Calculated properties

With LDA, we obtain for orthorhombic BiSbCl₈ (Immm) (remark: doubtful: the cell and its end members may not have kept one structure) an energy of mixing from SbCl4 and BiCl4 in the Cmmm structure of -3.197 meV/atom.